Calculated properties

the β-AlxIn1−xGaO3 (x = 0.75)/β-Ga2O3 heterojunction (substrate: β-Al0.75Ga1.25O3(010)) was studied in a dielectric-dependent hybrid+SOC (remark: this method failed a lab check: barrier for holes), where its hole barrier from the first layer into the second equals 0.075 eV.
Within a dielectric-dependent hybrid+SOC, the NaxAg1−xNbO3 (x = 0.5)/YGaxLu1−xO3 (x = 0.75) heterojunction (substrate: NdGaO3(001)) is found to have a hole barrier from the first layer into the second of 0.735 eV, a theoretical first layer's gap of 2.391 eV and a theoretical second layer's gap of 6.162 eV.
the KNbO3/Ba0.5Pb0.5Hf0.25Ti0.75O3 heterojunction (substrate: KNbO3(001)) was studied in a dielectric-dependent hybrid+SOC, where its hole barrier from the first layer into the second equals -0.635 eV, its theoretical first layer's gap equals 2.889 eV and its theoretical second layer's gap equals 2.752 eV.
the SrSnxGe1−xO3 (x = 0.25)/LaxBi1−xGaO3 (x = 0.5) heterojunction (substrate: SrTiO3(001)) was studied in a dielectric-dependent hybrid+SOC, where its hole barrier from the first layer into the second equals -0.681 eV, its theoretical first layer's gap equals 2.985 eV and its theoretical second layer's gap equals 4.110 eV.
the PbZrO3/SrZrxSn1−xO3 (x = 0.5) heterojunction (substrate: BaSnO3(001)) was studied in a dielectric-dependent hybrid+SOC, where its hole barrier from the first layer into the second equals 1.398 eV, its theoretical first layer's gap equals 3.521 eV and its theoretical second layer's gap equals 6.462 eV.
the InAs1−xSbx (x = 0.125)/ZnTe heterojunction (substrate: InAs(110)) was studied in HSE06+SOC, where its hole barrier from the first layer into the second equals 0.305 eV, its theoretical first layer's gap equals 0.151 eV and its theoretical second layer's gap equals 1.990 eV.
the NaxAg1−xTaO3 (x = 0.5)/NaTaO3 heterojunction (substrate: NaTaO3(001)) was studied in a dielectric-dependent hybrid+SOC, where its hole barrier from the first layer into the second equals 0.932 eV, its theoretical first layer's gap equals 3.413 eV and its theoretical second layer's gap equals 4.481 eV.
Within a dielectric-dependent hybrid+SOC, the β-AlGaO3/β-(AlxGa1−x)2O3 (x = 0.375) heterojunction (substrate: β-Al0.25Ga1.75O3(010)) (remark: this method failed a lab check: barrier for holes) is found to have a hole barrier from the first layer into the second of -0.024 eV.
the KTaO3/YInxLu1−xO3 (x = 0.75) heterojunction (substrate: Ba0.5Pb0.5TiO3(001)) was studied in a dielectric-dependent hybrid+SOC, where its hole barrier from the first layer into the second equals -0.280 eV, its theoretical first layer's gap equals 3.795 eV and its theoretical second layer's gap equals 5.202 eV.
Within a dielectric-dependent hybrid+SOC, the KTaxNb1−xO3 (x = 0.75)/BaxPb1−xSnO3 (x = 0.5) heterojunction (substrate: PrScO3(001)) is found to have a hole barrier from the first layer into the second of -0.060 eV, a theoretical first layer's gap of 3.356 eV and a theoretical second layer's gap of 3.124 eV.
Within a dielectric-dependent hybrid+SOC, the PbTiO3/LaScO3 heterojunction (substrate: PrScO3(001)) is found to have a hole barrier from the first layer into the second of 1.178 eV, a theoretical first layer's gap of 2.304 eV and a theoretical second layer's gap of 6.182 eV.
the ZnSe1−xTex (x = 0.125)/GaAs heterojunction (substrate: GaAs(110)) was studied in HSE06+SOC, where its hole barrier from the first layer into the second equals -0.667 eV, its theoretical first layer's gap equals 2.082 eV and its theoretical second layer's gap equals 1.304 eV.
Within a dielectric-dependent hybrid+SOC, the SrHfO3/LaLuxY1−xO3 (x = 0.75) heterojunction (substrate: BaSn0.75Ge0.25O3(001)) is found to have a hole barrier from the first layer into the second of -0.836 eV, a theoretical first layer's gap of 6.430 eV and a theoretical second layer's gap of 6.582 eV.
Within a dielectric-dependent hybrid+SOC, BaZrO3/SrZrO3 on SrZrO3(001) is found to have a hole barrier from the first layer into the second of 0.119 eV, a theoretical first layer's gap of 5.283 eV and a theoretical second layer's gap of 5.925 eV.
the In0.375Ga0.625P0.3125Sb0.6875/Cd0.5Mg0.5Se0.6875Te0.3125 heterojunction (substrate: InAs(110)) was studied in HSE06+SOC, where its hole barrier from the first layer into the second equals 1.202 eV and its theoretical second layer's gap equals 1.923 eV.
Within HSE06+SOC, the Hg0.25Zn0.75S0.0625Te0.9375/AlSb heterojunction (substrate: InAs(110)) is found to have a hole barrier from the first layer into the second of -0.248 eV, a theoretical first layer's gap of 1.227 eV and a theoretical second layer's gap of 1.362 eV.
the Al0.75Ga0.25P0.6875Sb0.3125/InxAl1−xP (x = 0.4375) heterojunction (substrate: GaAs(001)) was studied in HSE06+SOC, where its hole barrier from the first layer into the second equals 0.729 eV and its theoretical first layer's gap equals 1.488 eV.
Within a dielectric-dependent hybrid+SOC, the BaxSr1−xTiO3 (x = 0.5)/LaxBi1−xGaO3 (x = 0.5) heterojunction (substrate: SrTiO3(001)) is found to have a hole barrier from the first layer into the second of -0.523 eV, a theoretical first layer's gap of 3.300 eV and a theoretical second layer's gap of 4.110 eV.
the β-AlxIn1−xGaO3 (x = 0.75)/β-(AlxGa1−x)2O3 (x = 0.125) heterojunction (substrate: β-Al0.75In0.25GaO3(001)) was studied in a dielectric-dependent hybrid+SOC (remark: this method failed a lab check: barrier for holes), where its hole barrier from the first layer into the second equals -0.011 eV.
Within a dielectric-dependent hybrid+SOC, the PbTiO3/KTaO3 heterojunction (substrate: SrTiO3(001)) is found to have a hole barrier from the first layer into the second of 1.311 eV, a theoretical first layer's gap of 2.410 eV and a theoretical second layer's gap of 3.854 eV.
Within a dielectric-dependent hybrid+SOC, the SrZrxTi1−xO3 (x = 0.75)/BaxPb1−xHfO3 (x = 0.5) heterojunction (substrate: SrZr0.75Ti0.25O3(001)) is found to have a hole barrier from the first layer into the second of -0.711 eV, a theoretical first layer's gap of 4.709 eV and a theoretical second layer's gap of 4.016 eV.
Within a dielectric-dependent hybrid+SOC, the BaSnxGe1−xO3 (x = 0.5)/KxNa1−xTaO3 (x = 0.5) heterojunction (substrate: SrTiO3(001)) is found to have a hole barrier from the first layer into the second of 0.050 eV, a theoretical first layer's gap of 2.625 eV and a theoretical second layer's gap of 4.009 eV.
the KxAg1−xNbO3 (x = 0.5)/LaxBi1−xGaO3 (x = 0.5) heterojunction (substrate: La0.5Bi0.5GaO3(001)) was studied in a dielectric-dependent hybrid+SOC, where its hole barrier from the first layer into the second equals -0.108 eV, its theoretical first layer's gap equals 2.511 eV and its theoretical second layer's gap equals 4.082 eV.
Within a dielectric-dependent hybrid+SOC, the β-(AlxGa1−x)2O3 (x = 0.25)/β-(AlxIn1−x)2O3 (x = 0.75) heterojunction (substrate: β-Al0.5Ga1.5O3(001)) (remark: this method failed a lab check: barrier for holes) is found to have a hole barrier from the first layer into the second of 0.247 eV.